Computed values

compound, case, theory, remark, result
a-InGaZnO4 at a low density of 5.53 g/cm³, "O atom (bonded to 2 In, 1 Ga and 1 Zn; 3.82 Å from the defect) at interstitial H (charge -1; as H on metal; nearest metals Ga at 1.6 Å, In at 2.5 Å, In at 2.5 Å, Zn at 2.6 Å and Ga at 2.6 Å)", HSE06 on r2SCAN geometries, such values missed their lab check; a learned potential made the glass; usually not the lowest form at this charge, ¹⁷O C_Q -2.71 MHz
Ir(111) with a quarter monolayer of O adsorbed at fcc hollows in a (2×2) pattern, "surface Ir atom (bonded to H and 9 Ir; 1.2 Å below the adsorbate-free surface's top heavy atom) beside adsorbed atomic H, θ = 0.98 nm⁻²", RPBE ΔSCF on r2SCAN+rVV10 geometries, -, iridium 4f7/2 electron binding energy below the Fermi level after calibration against a single experimental peak 60.41 eV; EB(Ir 4f7/2) − EB(substrate Ir 4f7/2) -0.40 eV
amorphous Al2SiO5 network, "reaction Si-O + NH3 → Si-NH2 + H-O of one molecule with one Si-O bond, one site chosen for a low-lying TS, bond length 1.61 Å, attacked Si neighbors: 4 O, leaving O neighbors: 1 Si + 1 Al, Si–O–Al angle: 122°", PBE0-D3(BJ) on r2SCAN+rVV10 geometries, the same calculation in r2SCAN+rVV10 missed its lab check on reaction energies; a learned potential made the glass; other bonds change too; the search is unsure in glasses with a metal; the attacked bond doesn't fully break, "ΔrE relative to the infinitely separated molecule and glass, negative if exoergic 0.34 eV"
amorphous Ga-Zn oxide (Ga:Zn = 2:1), "H atom (neighbours Ga at 1.58 Å (which has 3 O), Zn at 1.92 Å (3 O); nearest O at 2.53 and 2.62 Å) at an O vacancy holding one H (charge 0; as H on metal; the missing O was bonded to 2 Ga and 1 Zn; nearest metals Ga at 1.9 Å, Ga at 2.0 Å, Zn at 2.1 Å, Ga at 2.6 Å and Zn at 3.1 Å)", LAK on r2SCAN geometries, a learned potential made the glass; this form is never the stable one in HSE06, s-orbital spin population in the atom's PAW sphere 0.001 electrons